{"formula": "zirconium diboride", "sg": "P6/mmm", "case": "interstitial gallium (Ga(i)) diffusion", "xc": "PBEsol on r2SCAN geometries", "remark": "not checked against measurements; a lower path may be missing", "migration barrier (in all three dimensions) [eV]": 4.37}
{"formula": "diffusion of a vacant O site along the (111) twin boundary in HfO2 of monoclinic structure", "case": "charge +2", "xc": "GGA-PBEsol", "remark": "the same calculation in r2SCAN missed its lab check; no finite-size charge correction; the two grains differ in potential", "migration barrier (along [1-10]) [eV]": 1.88, "migration barrier (in the plane, perpendicular to [1-10]) [eV]": 1.88, "migration barrier in the easiest direction minus the bulk's [eV]": 1.11}
{"formula": "Al3 Ni2", "sg": "P-3m1", "case": "bismuth diffusion via vacancies, starting from Bi on Ni's site and a vacancy of Ni, whose lowest pair has Bi moved to Al's site", "xc": "PBEsol on r2SCAN geometries", "remark": "not checked against measurements; an upper bound; activation energies built on it missed their lab check", "migration barrier (within the (001) plane) [eV]": 3.08, "upper bound on the migration barrier (in all three dimensions) [eV]": 3.60, "top of the highest hop in which the guest moves (above the lowest guest-vacancy pair) [eV]": 2.80}
{"formula": "diffusion of the pair of substitutional Si and a vacancy on Al sites along the Σ3 (112)[1-10] symmetric tilt grain boundary in CsCl-type IrAl", "xc": "GGA-PBEsol", "remark": "not checked against measurements", "migration barrier (along [1-10]) [eV]": 2.08, "migration barrier (along [11-1]) [eV]": 2.75, "migration barrier in the easiest direction minus the bulk's [eV]": -0.48, "migration barrier in the easiest direction minus the bulk's, plus the segregation energy [eV]": -0.42}